reaction Rh(CH2CHCH2)(CO)2* → Rh(CH2CHCH)(CO)2* + H* on Si-terminated MnP-type RhSi(011) (axes b < a < c) precovered with 12.6 H per nm², 1.58 nm² cell; harmonic transition-state theory on rev-vdW-DF2 (remark: this method missed its lab check on clean surfaces' barriers; the layer rearranges into a higher form than its reference, and a lower one may exist; may be too fast, as any rise to the separated fragments isn't counted); log10(k_f/s⁻¹) at 200 °C -5.3; log10(k_f/s⁻¹) at 300 °C -1.9; log10(k_f/s⁻¹) at 400 °C 0.5; log10 of the reactive sticking probability at 300 °C, assuming no blocking by the layer -8.2
O interface diffusion at the Mo(110) ∥ Ru(0001) CSL interface, matched at 15:16 surface cells, rotated by 24.7°, Ru strained by 3% and 0.9%; RPBE (remark: the same calculation in r2SCAN missed its lab check; an idealized interface); energy of substitutional O relative to the lowest-energy O configuration there 0.29 eV; relative energy of interstitial O, referenced to the most stable O state there 0.00 eV
(110) CuCl surface, ligand transfer Cl* + Hhfac → hfac* + HCl, which hands hfac to a top Cu atom (originally bonded to 3 Cl), 1.60 nm² cell; r²SCAN+rVV10 (remark: the product has a lower form; the whole slab distorted, so it may not be the real surface); O-Cu distance of the newly formed bond in the product 2.07 Å
OH-terminated α-cristobalite SiO2(101) bearing 4.9 single Si–OH groups per square nanometer, O atom (in C4H12NO3Si; bonded to 2 O; accepting an H bond from O) of the adsorbed product of the step O-SiH2(NHtBu)* + O3 → O-SiH(NHtBu)(OOOH)* (earlier: SiH2(NHtBu)2 binds at O-H and loses NHtBu as tBuNH2), coverage 0.61 per nm²; r²SCAN ΔSCF on r²SCAN+rVV10 geometries (remark: its lab check passed, but had no case like this; the product may have lower forms); O 1s initial-state shift vs. the substrate line 3.31 eV
OH-terminated m-HfO2(-111) (terminal OH: 2.3 nm⁻², bridging OH: 2.3 nm⁻²), intact adsorbed SOCl2, coverage 0.76 per nm²; r²SCAN on r²SCAN+rVV10 geometries (remark: partly dissociated, with a bond stretched by over 18%; at best metastable, as a reacted form is lower); adsorbate-induced VL shift vs. the surface before adsorption 0.56 eV
H interstitial near where HfO2 meets the (0001) face of GaN, 0.1 Å into the GaN from interface 2, the N face, (000-1), of GaN against HfO2, bonded to 1 N at charge +1, bonded to 3 Hf at charge -1; DFT-HSE06 (remark: one site in one model; includes a wider rearrangement of the stack; the H stays a proton, with its electrons on the stack's own atoms; not converged with the cell's size; this method missed its lab check); effective U for charge state 0 -2.80 eV
clean Mo(110), band of the symmetric N-C stretch of CH3 bonded to N (one mode per cell) at the reacting site before the step NMe2* + H* → HNMe2 (earlier: HNMe2 dissociates at a bond to H), 1.1 nm² cell; DFT-PBEsol (remark: not checked against measurements); IR band intensity per simulation cell (electric field along the surface normal) 6.5 km/mol
the gas-phase abstraction Al(CH3)2Cl + GeH3 → Al(CH3)2 + GeH3Cl; collision-limit rate theory on PBE0-D3(BJ)//ωB97X-D3(BJ) (remark: no saddle was found, and the real rate may be far lower); decadic logarithm of an upper limit on the reaction rate constant in cm³ per molecule per second at 100 °C in the high-pressure limit -23.3; decadic logarithm of an upper limit on the reaction rate constant in cm³ per molecule per second at 200 °C in the high-pressure limit -20.4; decadic logarithm of an upper limit on the reaction rate constant in cm³ per molecule per second at 300 °C in the high-pressure limit -18.5; decadic logarithm of an upper limit on the reaction rate constant in cm³ per molecule per second at 400 °C in the high-pressure limit -17.1
β-Si3N4(0001) with 6.0 NH2/nm² and 6.0 NH/nm², band of the scissor of NH2 bonded to Hf and Si (3 modes per cell) at the reacting site before the step N-H* + N-HfCl3* → (N)2HfCl2* + HCl (earlier: HfCl4 binds at N-H and loses Cl as HCl), 1.5 nm² cell; r²SCAN+rVV10 (remark: such values missed their lab check in r2SCAN+rVV10); harmonic wavenumber of the lowest mode in the band 1547 cm-1; position of the band's highest-lying mode in the harmonic approximation 1571 cm-1; ω_harm for an E-field along the surface normal 1564 cm-1; harmonic wavenumber for an electric field parallel to the surface 1559 cm-1
c-indium(III) oxide, complex of Mg at the In position and a vacancy on the O sublattice, on the In site with 6 O neighbours at a mean 2.19 Å, net spin 1 μB at charge +2 and 0 μB at charge +1, in a metastable form at charge +1; DD-r²SCAN + one-dimensional multiphonon theory with HSE06 coupling (remark: other routes probably dominate; such values missed their lab check badly, and real capture can be far faster); electron-capture cross section of the +2 charge state at room temperature, direct multiphonon process 7e-18 cm²
polar orthorhombic (Pca21) Hf0.25Zr0.75O2 with Ba on 6.25% of the cation sites and compensating vacancies on 3.12% of the O sites, stress-free, one quasi-random Zr23Hf7Ba2O62 cell, uniform polarization reversal with oxygen crossing the cation planes, through Pbcm; HSE06 on r²SCAN+rVV10 geometries (remark: not checked against measurements); transition-state energy for polarization switching, relative to the initial polar state 141.2 meV per formula unit
bare Pt(111), Si atom (in SiH; bonded to H, and to 3 Pt of the surface; one of 2 alike) of reacted Si2H6 (split into 2 × SiH (on Pt) and 4 × H (on Pt)), coverage 0.94 per nm²; r²SCAN ΔSCF on r²SCAN+rVV10 geometries (remark: not checked against measurements; other products may be lower); vacuum-referenced Si 2p3/2 binding-energy shift (work function of the adsorbate-free surface added) vs. gas-phase Si2H6 (Si bonded to 3 H and Si) -1.11 eV; Si 2p3/2 BE shift due to initial-state effects (reference: Si attached to 3 H and one other Si in an isolated Si2H6 molecule, after addition of the work function of the surface without adsorbate) 2.28 eV; final-state term of the Si 2p3/2 CLS (ref. Si bound to 3 H and Si in Si2H6 gas, adsorbate-free surface WF added) -3.39 eV
alpha-aluminum oxide, Tc at the Al position, charge -1, spin 1/2, about C3 symmetry, nucleus: Al with 6 O at 1.85 to 2.00 Å, 3.54 Å from the atom with the most spin, mean of 3 alike; PBEsol on HSE06 geometries; e²qQ/h of ²⁷Al -5.80 MHz; Voronoi spin population of the atom 0.001 electrons
TiAlN2 (No. 141), vanadium at the Ti position, an ordered alloy; PBEsol on r²SCAN geometries (remark: not checked against measurements); heat of solution of vanadium (references: bulk V and bulk Ti) 1.30 eV
shorted thin-film capacitor of wurtzite-structured Al0.67Sc0.33N(0001) with Ti-terminated TiN(111) as top and bottom electrodes, 8 cation planes thick, ordered alloy with zigzag chains of the rarer cation, rock-salt TiN strained to fit the film, single domain, with Ga in place of all the outermost cations at its top interface; RPBE on r²SCAN+rVV10 geometries (remark: not checked against measurements; the electrode is strained by up to 5.6%; an interface reacted; carriers spilled into the film in r2SCAN+rVV10, so barriers and fields reflect a pinned band edge, not the interface; such voltages were far off in lab checks, mostly with the wrong sign); built-in bias from the top-minus-bottom electron barrier difference at zero electric displacement -1.07 V
amorphous InGaZnO4, reaction Zn-O + HCl → Zn-Cl + H-O of one molecule with one Zn-O bond, at one 2.05 Å bond picked for a low transition state, with the attacked Zn bonded to 4 O, and the leaving O to 2 Ga and 2 Zn at angles of 99°, 113° and 126° to the bond, in the product; r²SCAN+rVV10 (remark: a learned potential made the glass; other bonds change too; the molecule falls apart with no barrier); distance between the attacked Zn and the leaving O 2.99 Å; distance between the attacked Zn and the Cl of the molecule 2.25 Å; interatomic distance between the reacting molecule's Cl and the migrating H 2.12 Å; distance of the transferred hydrogen atom from the leaving oxygen atom 0.98 Å
Pd monomer at a close-packed step on V(110); DFT-PBEsol; first-neighbour V distance at the step foot 2.47 Å; q_Bader at the step foot -0.90 e; size of the Hirshfeld local spin moment at the step foot 0.00 μB
chlorine transfer to the surface (MoCl4* → MoCl3* + Cl*) on tetragonal MoSi2(112) with Si termination and an initial Cl adatom density of 8.1 nm⁻², 1.24 nm² cell; harmonic transition-state theory on r²SCAN+rVV10//rev-vdW-DF2 (remark: the same calculation in rev-vdW-DF2 missed its lab check on clean surfaces' barriers; the surface itself rearranges; the layer has a lower arrangement that the search missed; may include a further rebuilding of the surface; no saddle, and the path may rise further; may be too fast, as any rise to the separated fragments isn't counted); log10(k_f/s⁻¹) at 200 °C -12.7; log10(k_f/s⁻¹) at 300 °C -8.8; log10(k_f/s⁻¹) at 400 °C -6.1
silicon-I, complex of substitutional Ga and a Mn interstitial defect, net spin 5 μB at charge +1 and 4 μB at charge 0; HISS (remark: from an extrapolated curve; such barriers missed their lab check, and real ones can be far lower); classical e⁻ capture barrier (CCD curve crossing, q_initial = +1) 0.10 eV
splitting of chemisorbed CH3NH into adsorbed CH3N and a hydrogen adatom on Al-terminated Ni2Al3(10-11); harmonic transition-state theory on r²SCAN+rVV10//rev-vdW-DF2 (remark: the same calculation in rev-vdW-DF2 missed its lab check on barriers); log10(k_f/s⁻¹) at 200 °C -1.3; log10(k_f/s⁻¹) at 300 °C 1.3; log10(k_f/s⁻¹) at 400 °C 3.2; log10 k_b (s⁻¹ per site, unit coverages) at 300 °C -0.6
Sc3OsC4 (No. 71); DFT-HSE06 (remark: not checked against measurements; the lattice has imaginary phonons at 295 K in one or more functionals); ballistic-limit conductance per cross-sectional area, current crossing the (111) plane 0.429 ×10¹⁵ S/m²; ⟨G/A⟩ in the ballistic limit, averaged over all plane normals 0.388 ×10¹⁵ S/m²
SiO2 on the polar faces of 4H-SiC (model 4), added F atom (bonded to 1 Si at 1.78 Å; 0.6 Å into the amorphous SiO2 from the interface at the Si face (0001) of 4H-SiC) at a regular C-C bond with added 2 F (charge -2; 0.2 Å into the amorphous SiO2 from the interface at the Si face (0001) of 4H-SiC) in a stack; r²SCAN ΔSCF on HSE06 geometries (remark: atoms' shifts narrowly missed their lab check; one small model of the interface; the passivant doesn't stay bonded at the defect); F 1s XPS peak position in binding energy (4H-SiC VBM at zero, calibrated to one measured peak) 682.36 eV
ordered Hf0.5Zr0.5O2 (No. 7), complex of Sc at the Hf position and Ta at the Hf position, polar orthorhombic phase, Hf and Zr in alternate (001) planes, charge +1, spin 1/2, about C1 symmetry, nucleus: Hf with 7 O at 2.04 to 2.25 Å, 2.25 Å from the atom with the most spin; PBEsol on HSE06 geometries; Voronoi spin population of the atom -0.009 electrons
gaseous Cu(acac)(NH3), name: (acetylacetonato)(ammine)copper; binary-encounter-Bethe (BEB) theory on G0W0 levels//ωB97X-D3(BJ) (remark: not checked against measurements); total electron-impact ionization cross section at 50 eV 22.4 Å²; total electron-impact ionization cross section at 70 eV 24.2 Å²; total electron-impact ionization cross section at 100 eV 24.4 Å²; total electron-impact ionization cross section at 200 eV 20.6 Å²; total electron-impact ionization cross section at 500 eV 13.1 Å²; total electron-impact ionization cross section at 1000 eV 8.21 Å²